According to LAK on r2SCAN geometries, an In atom (neighbours O at 2.07, 2.10, 2.11, 2.16 and 2.17 Å; nearest metal Zn at 3.01 Å; 4.92 Å from the defect) at an O vacancy (charge +1; the missing O was bonded to 2 In and 1 Ga; nearest metals Ga at 1.7 Å, In at 1.9 Å, In at 2.4 Å, Zn at 3.2 Å and Zn at 3.3 Å) in amorphous InGaZnO4 quenched at 3 K/ps (remark: a learned potential made the glass; this form is never the stable one in HSE06) has a s-orbital spin population in the atom's PAW sphere of 0.001 electrons, a p component of the local spin magnetization in the PAW sphere of 0.003 electrons and a l = 2 spin population in the atom's PAW augmentation sphere of 0.002 electrons.